Computed values

When single Re atom on freestanding pristine graphene (where it lands) is calculated with r2SCAN+rVV10 (remark: this method missed its lab check), the distance from the sheet's mid-plane is 2.23 Å.